Computed values

| formula | space group | theory | result |
|---|---|---|---|
| AgLiBi2O6 | R3, No. 146 | MACE-MPA-0 (machine-learned potential) | single-crystal elastic constant C44 31.80 GPa; Hill-averaged Poisson ratio 0.345; longitudinal sound velocity vl (polycrystalline) 4.047 km/s; polycrystalline transverse sound velocity 1.970 km/s; Debye temperature derived from elastic moduli 276.3 K |
| Sr2ZrSnO6 | P4/mbm | DFT-PBEsol | formation energy per atom -2.88 eV/atom |
| LiBe2SiGe | P4/nmm, No. 129 | DFT-PBE | lattice parameter along the a axis 3.754 angstrom; c 10.13 angstrom; crystallographic density Dx 2.923 g/cc; mean nearest-neighbour (NN) spacing 2.381 angstrom; shortest Be–neighbor distance in the first coordination shell 2.196 angstrom; longest Be bond length in the first coordination shell 2.397 angstrom |
| Cs4Au6S5 | P31m | DFT-PBE | calculated bandgap energy 2.28 eV |